DFT results

the dication [Sr(NH2OH)(H2O)7]²⁺ in water (dodecahedral, singlet, ligand bound by 1 amine N, protonated at O on N; ligand, in any protonation state: hydroxylamine) was studied in ωB97M-V/SMD//B3LYP-D4 with no outer waters, where its intrinsic atomic orbital (IAO) charge of the Sr atom equals 1.79 e, its total IAO charge on coordinated NH2OH equals -0.03 e, its mean IAO partial charge on the H₂O ligands equals 0.03 e and its IAO charge on the most positive H equals 0.429 e.